First-principles data

crystal; space group; functional; magnetic moment [μB per atom]
RbN4Cl; P-4m2; r2SCAN+rVV10; 0.00
SrKAs; No. 187; DFT-HSE06; 0.00
sodium yttrium oxide (NaYO₂); No. 194; DFT-HSE06; 0.00
Pd₂KO₃; No. 166; DFT-r2SCAN; 0.00